Within HSE06-D3(BJ)//r²SCAN+rVV10, the reaction O-H* + Al(iBu)3 → O-Al(iBu)2* + isobutane (first ligand exchange) on SiO$_2$(101) (α-cristobalite, 4.9 single silanols/nm²) (1.63 nm² supercell) (remark: not checked against measurements) is found to have an E$_{ads}$ before reaction (negative = bound) of -1.48 eV, a reaction energy from separated reactants to separated products of -2.61 eV, an E$_{rxn}$ at the preferred site among those considered (non-interacting reactants to non-interacting products) of -2.89 eV, a ΔE$_{rxn}$ from separated reactants to products still adsorbed on the surface of -2.94 eV and an energy required to desorb the gaseous product of 0.33 eV.
Within r²SCAN+rVV10, the reaction N-H* + Fe(iPr-amd)2 → N-Fe(iPr-amd)* + HiPr-amd (first ligand exchange; iPr-amd = N,N'-diisopropylacetamidinato) on β-phase Si$_3$N$_4$(0001) with surface group densities of 6.0 nm⁻² (NH$_2$) and 6.0 nm⁻² (NH) (1.50 nm² surface cell) (remark: not checked against measurements) is found to have a reactant adsorption energy (negative if bound) of -0.95 eV, a reaction energy from separated reactants to separated products of 0.30 eV, an energy change from the separated reactants to the separated products, at the energetically preferred site found of -0.04 eV, a reaction energy to the adsorbed product state, referenced to the separated reactants, before desorption of -0.53 eV and a ΔE$_{des}$ of the gaseous product of 0.83 eV.
The etch step (*Ge)2(*GeH)GeH + HCl(g) → (*Ge)2GeHCl + *GeH2 (HCl breaking the Ge-Ge dimer bond) on germanium (100) surface in the 2×1 reconstruction with one hydrogen atom at each end of every dimer (1.28 nm² surface cell) was studied in r²SCAN+rVV10 (remark: not checked against measurements), where its E$_{ads}$ of the reactant (negative if bound) equals -0.20 eV.
Within rev-vdW-DF2//r²SCAN+rVV10, the reaction O-H* + GeF4 → O-GeF3* + HF (first ligand exchange) on (0001) surface of α-Al$_2$O$_3$, hydroxylated with 15.3 bridging OH per nm² (1.37 nm² supercell) (remark: not checked against measurements) is found to have an E$_{ads}$ before reaction (negative = bound) of -1.30 eV, a reaction energy from separated reactants to separated products of -0.35 eV, an E$_{rxn}$ at the preferred site among those considered (non-interacting reactants to non-interacting products) of -0.88 eV, a ΔE$_{rxn}$ from separated reactants to products still adsorbed on the surface of -0.95 eV and an energy required to desorb the gaseous product of 0.59 eV.
The etch step (*Si)SiF3 + Cl(g) → *Si• + SiClF3(g) (Cl• breaking the last Si-Si back bond; once the site has reacted with 2 F2) on Si(111) covered by 1 ML F (one per top Si atom) (1.15 nm² surface cell) was studied in HSE06-D3(BJ)//r²SCAN+rVV10 with a ωB97M-V cluster correction (remark: not checked against measurements; an adsorbed atom starts beneath the surface; without the halogen atom's spin-orbit coupling), where its reactant adsorption energy before reaction (negative means binding) equals -0.08 eV and its reaction energy from the separated reactants to the separated products equals -2.85 eV.